Simulation summary

1. a-HfO2 (F coverage: 6.7 nm⁻²), reaction [C2H6N]* + MoO2Cl2 → Cl* + [C2H6N]MoO2Cl at a full inhibitor layer of (dimethylamino)trimethylsilane (bound by SiMe3(NMe2) + F* → C2H6N* + SiC3H9F; 2.5 per nm²), less one molecule per cell,, surface cell area 1.19 nm², p = 10 Pa: transition-state theory on r²SCAN+rVV10 (remark: not checked against measurements; one patch of a glass that a learned potential made; other bonds change too; the slab has a lower form; with estimated vibrations) log10 of the net turnover frequency in s⁻¹ at 250 °C, neglecting competing reactions -9.2, log10 of the net turnover frequency in s⁻¹ at 400 °C, neglecting competing reactions -7.3, log10 of the net turnover frequency in s⁻¹ at 550 °C, neglecting competing reactions -6.2